compound; space group; case; method; remark; hole eff. mass (directional harmonic avg.) [mₑ]
HfSn3Se6S2; -; isolated sheet, -1.5% biaxial strain in its plane; GGA-PBEsol; doubtful: the gap is so narrow that the bands may be inverted; 0.406
Sr2ZrPbO6; P4/mmm, #123; -; GGA-PBE; doubtful; 0.844